First-principles data

B2GP-PLYP-D3(BJ)//ωB97X-D3(BJ) predicts that the gas-phase dissociative ionization e⁻ + InMe2(NHtBu) → InMe(NHtBu)⁺ + CH3 + 2 e⁻ (remark: not checked against measurements) has a thermodynamic energy threshold E_thr at 0 K of 8.48 eV.